Calculated properties

Within DFT-r2SCAN, O at an interstitial site neighboring substitutional Se (O_i–Se_Si) in silicon (defect charge +1, Cs point symmetry) is found to have a mean bond length d_O–Si from the defect O to its 2 nearest Si atoms (64-atom host supercell, 1×1×1 k-mesh) of 1.615 Å and a total spin magnetic moment of 1 Bohr magnetons.

O on N's site next to P on Si's site in beta-Si3N4 (P63/m) (charge -2, C1 symmetry) was studied in HSE06 at r²SCAN's lattice, where its average distance between the defect O atom and 2 neighboring Si atoms equals 1.631 Å.

P on the C site neighboring O on the C site (PC–OC) in 4H-silicon carbide (4H polytype, +1 charge state, C1 symmetry) was studied in RPBE at r²SCAN's lattice, where its average distance between the defect O atom and 2 neighboring Si atoms equals 1.703 Å.

A Si monovacancy neighboring an O-on-N antisite defect (VSi–ON) in sinoite (disilicon dinitride oxide) (defect charge -3, C1 point symmetry) was studied in DFT-r2SCAN, where its average distance between the defect O atom and 2 neighboring Si atoms equals 1.604 Å and its total spin magnetic moment equals 0 Bohr magnetons.